- In6NAs5 (Cm): PBEsol lattice constant a 7.186 Å, lattice constant b 12.54 Å, lattice constant c 7.192 Å
- H2MnPCO6 (C2/m), As substituting for P, 1 in 4: r2SCAN lattice constant a 5.996 Å, lattice constant b 15.02 Å, lattice constant c 5.567 Å, mean distance from the doped site to its 4 nearest neighbours 1.690 Å, change in volume per atom 1.386 %
- Ac2SH4 (R-3m): r2SCAN lattice constant a 4.199 Å, lattice constant c 22.91 Å
- IrFeMn2 (Fm-3m): r2SCAN lattice constant a 5.936 Å, density 11.37 g/cm³, mean distance to the nearest neighbour 2.570 Å, mean distance from Fe to its 8 nearest neighbours 2.570 Å, mean distance from Mn to its 8 nearest neighbours 2.570 Å
- Co2PtCu2 (C2/m), Mn substituting for Cu, 1 in 14: r2SCAN (remark: doubtful: the cells may differ in a second way, such as a distortion that only some of them made, so their differences needn't come from the stated change) lattice constant a 4.372 Å, lattice constant b 13.20 Å, lattice constant c 2.688 Å, mean distance from the doped site to its 12 nearest neighbours 2.643 Å, change in volume per atom 0.806 %
- ZnTl2SiTe4 (I-42m): HSE06 lattice constant a 8.567 Å, lattice constant c 6.844 Å, density 6.695 g/cm³, mean distance to the nearest neighbour 2.774 Å, shortest distance between two atoms 2.531 Å
- InNaK2I4 (P2/m): HSE06 lattice constant a 8.520 Å, lattice constant b 4.926 Å, lattice constant c 8.591 Å, β of the conventional cell 109.3 °
- V3Ta2TiC3 (P3m1), Mn-for-vanadium substitution (site 1 of 3), site fraction 1/12: r2SCAN lattice constant a 2.994 Å, lattice constant c 14.12 Å, mean distance from the doped site to its 3 nearest neighbours 2.044 Å, change in volume per atom -0.065 %
- ordered In0.5Ga0.5S (Cm): HSE06+D3 lattice constant a 10.69 Å, lattice constant b 3.735 Å, lattice constant c 5.018 Å, density 4.373 g/cm³, mean distance to the nearest neighbour 2.387 Å, β of the conventional cell 109.5 °
- Sc5Si2As (Fmmm): r2SCAN lattice constant a 10.04 Å, lattice constant b 10.04 Å, lattice constant c 12.40 Å
- Hf2IrAl8 (P4/mmm): r2SCAN lattice constant a 4.146 Å, lattice constant c 10.74 Å
- Zn6Ru (Fm-3m), Cu-for-Zn substitution, site fraction 1/24: r2SCAN lattice constant a 7.457 Å, mean distance from the doped site to its 10 nearest neighbours 2.598 Å, change in volume per atom -0.469 %